Computed values

formula  space group  system  functional  remark  result
hydrogenated amorphous silicon carbide (SiC:H) with 42% H (modelled as Si40C44H60)  -  reaction Si-CH3 + HBr → Si-Br + CH4 of one molecule with one Si-CH3 bond, at one 1.89 Å bond picked as typical, with the attacked Si bonded to 3 C and 1 Si, and the leaving C to 3 H and 1 Si at angles of 107°, 107° and 119° to the bond  PBE0-D3(BJ) on r2SCAN+rVV10 geometries  barely checked against measurements; the glass is a bond-switching model; probably about 0.2 eV too low, to judge by coupled cluster on molecules; the highest of 2 saddles  TS energy (relative to the isolated molecule and bare glass) 1.22 eV; transition-state energy above the molecule's lowest state beside the bond 1.83 eV
Al(N(CH<sub>3</sub>)<sub>2</sub>)F<sub>2</sub>/NiAl(100) (Al-terminated)  -  -  detailed balance with unit sticking on RPBE//rev-vdW-DF2  the same calculation in rev-vdW-DF2 missed its lab check on binding energies  log10 of the desorption rate constant in s⁻¹ at 200 °C -2.5; log10 of the desorption rate constant in s⁻¹ at 300 °C 1.1; log10 of the desorption rate constant in s⁻¹ at 400 °C 3.6
amorphous ternary oxide containing indium and gallium in a mole ratio of 1 to 2  -  Ga atom (bonded to 4 O; 2.44 Å from the defect) at interstitial H (charge -1; as a hydroxyl; nearest metals Ga at 2.4 Å, In at 2.7 Å, Ga at 2.8 Å, Ga at 3.1 Å and Ga at 3.2 Å)  LAK on r2SCAN geometries  such values missed their lab check; a learned potential made the glass; metals trap two of the electrons, and in HSE06 such forms are almost never as stable as charge +1; includes a lasting rearrangement of the glass  ⁷¹Ga quadrupole coupling constant (C_Q) 11.8 MHz
amorphous ZrO2 on amorphous Al2O3  -  Zr atom (bonded to 6 O at 2.08 to 2.22 Å and 1 H at 2.15 Å; bonded to the added H; 4.8 Å into the amorphous ZrO2 from the interface) at interstitial H (charge -1; 4.0 Å into the amorphous ZrO2 from the interface) in a stack  r2SCAN ΔSCF on HSE06 geometries  atoms' shifts narrowly missed their lab check; one small model of the interface; includes a wider rearrangement of the stack  ΔBE (Zr 3d, same atom, with defect minus without) -0.21 eV
reaction Ti(N(CH3)2)2Cl2(g) + 2 Si3H8(g) → TiSi2(s) + 2 CH3NCH2(g) + 2 SiH3Cl(g) + 2 H2(g) + 2 SiH4(g)  -  -  r2SCAN+rVV10//rev-vdW-DF2  this method missed its lab check, putting depositions too far uphill  electronic contribution to the reaction energy 2.68 eV; Gibbs free energy of reaction at 200 °C and 1 bar partial pressure of each gas -0.45 eV; Gibbs free energy of reaction at 300 °C and 1 bar partial pressure of each gas -1.00 eV; Gibbs free energy of reaction at 400 °C and 1 bar partial pressure of each gas -1.55 eV
amorphous In2O3  -  In atom (neighbours O at 2.06, 2.14, 2.16 and 2.18 Å; H at 1.88 Å; nearest metal In at 3.21 Å; 1.88 Å from the defect) at an O vacancy holding one H (charge +1; as H on metal; the missing O was bonded to 4 In; nearest metals In at 1.9 Å, In at 2.2 Å, In at 2.2 Å, In at 2.7 Å and In at 3.4 Å)  HSE06 ΔSCF on r2SCAN geometries  not checked against measurements; a learned potential made the glass; without the cell's charged background, about 0.2 eV higher per unit of positive charge  In 3d core-level binding energy shift relative to the In average in the defect-free film 0.30 eV
cubic boron arsenide  F-43m  Li substitutional on B (Li<sub>B</sub>), using elemental reference phases for the atomic chemical potentials  HSE06  not checked against measurements  energy of defect formation with the Fermi level at the gap centre 2.11 eV; lowest-formation-energy charge state at midgap -2 e; formation energy at the VBM for charge state +1 2.40 eV; formation energy at the VBM for charge state -1 3.09 eV; formation energy at the VBM for charge state -2 3.94 eV
adsorbate-free Cu(111)  -  N atom (in C4H12N2Ti; bonded to 2 C and Ti; one of 2 alike) of the adsorbed product of the step Ti(NMe2)3* → Ti(NMe2)2* + NMe2* (earlier: Ti(NMe2)4 dissociates at its bond to NMe2), adsorption density 1.14 nm⁻²  r2SCAN+rVV10  the product may have lower forms  r(N-C) 1.45 Å; r(N-Ti) 1.92 Å; z coordinate relative to the highest non-hydrogen atom of the slab without adsorbate 3.5 Å
hydroxylated monoclinic HfO2(-111), with 2.3 terminal OH and 2.3 bridging OH per nm²  -  recoil ejection of Hf from the surface, kick along the outward normal to the Hf atom, which has 6 Hf-O bonds to the surface and lies 2.28 Å below the highest atom, 1.31 nm² cell at 0 K  r2SCAN+rVV10 on r2SCAN geometries  not checked against measurements  energy cost of removing a neutral hafnium atom with all atomic positions fixed 24.93 eV
aqueous conversion of [As(C2O4)(OH)2]⁻ (seesaw, singlet, ligand bound by 2 carboxyl O) to [As(C2O4)(OH)2]⁻ (trigonal pyramidal, singlet, ligand bound by 1 carboxyl O)  -  ligand, in any protonation state: oxalate  LC-ωPBE-D3(BJ)/SMD//B3LYP-D4 with no outer waters  not checked against measurements  standard Gibbs energy difference (products − reactants) at 25 °C 2.9 kJ/mol
gaseous In(O)Me  -  name: methyloxoindium  binary-encounter-Bethe (BEB) theory on G0W0 levels//ωB97X-D3(BJ)  this method missed its lab check  maximum of the total ionization cross section σ<sub>ion</sub>(E) for electron collisions 9.77 Å²
a Ge dangling bond (backed by three Ge) with added OH near the interface of GeO2 on Ge(001)  -  1.5 Å into the Ge from interface 2  HSE06  one site in one model  net spin polarization N↑ − N↓ in charge state 0 0.00 Bohr magnetons
MoO<sub>2</sub>Cl<sub>2</sub> adsorbed on GaN(0001) with 3/4 of the surface Ga atoms capped by H  -  molecular adsorption, coverage 0.95 nm⁻²  r2SCAN+rVV10  not checked against measurements; the slab has an unscreened polarization field; at best metastable, as a reacted form is lower in r2SCAN+rVV10; a bond of the surface opens  adsorption energy, negative when adsorption is favourable -1.82 eV
α-cristobalite SiO<sub>2</sub>(101) with a single-silanol density of 4.9 nm⁻²  -  reaction O-Ge(OMe)3* + H2O → O-Ge(OH)(OMe)2* + MeOH (co-reactant's ligand exchange; following O-H* + Ge(OMe)4 → O-Ge(OMe)3* + MeOH; the grafted Ge is bonded to one O of the surface), A<sub>cell</sub> = 1.63 nm²  transition-state theory on HSE06-D3(BJ)//r2SCAN+rVV10 with a CCSD(T) cluster correction  r2SCAN+rVV10 missed its lab check on barriers; a higher saddle may lie on the way; this method's largest rise lies between other states  log10(r/s⁻¹) per free site from the gas at 1 Torr and 100 °C -1.4; log10(r/s⁻¹) per free site from the gas at 1 Torr and 200 °C -0.7; log10(r/s⁻¹) per free site from the gas at 1 Torr and 300 °C -0.2; log10(r/s⁻¹) per free site from the gas at 1 Torr and 400 °C 0.2; lg(k/s⁻¹) for passage over the barrier from the adsorbed state at 100 °C 0.4; lg(k/s⁻¹) for passage over the barrier from the adsorbed state at 200 °C 3.0
4H-silicon carbide  -  Sc substitutional on Si paired with a P substitutional on C (Sc<sub>Si</sub>–P<sub>C</sub>), 4H polytype, charge 0, on the C site with 4 Si at 1.89 Å and the Si site with 4 C at 1.88 to 1.89 Å, atom: C with 3 Si at 1.82 to 1.84 Å and 1 Sc at 2.08 Å, 2.1 Å from the defect  r2SCAN ΔSCF  such values missed their lab check  C 1s binding energy shift with respect to the corresponding site in the pristine bulk -1.10 eV; C 1s core-level shift with respect to the site-averaged pristine bulk value -1.13 eV; initial-state component of the carbon 1s XPS chemical shift, referenced to the same crystallographic site in the defect-free host -1.01 eV; final-state term of the C 1s CLS (referenced to the equivalent site in the defect-free bulk) -0.09 eV
an O vacancy near the interface of HfO2/SiO2 on Si(110)  -  0.9 Å into the amorphous HfO2 from interface 2, the first interface of SiO2 with HfO2, total charge +1, reaction: H in the O vacancy → the vacancy + H on a nearby anion  r2SCAN + harmonic transition-state theory  one path at one site in one model; the products have a lower arrangement; only H's modes are counted; no tunnelling; not checked against measurements  reverse H/D kinetic isotope effect at 125 °C 4.2; reverse H/D kinetic isotope effect at 400 °C 2.5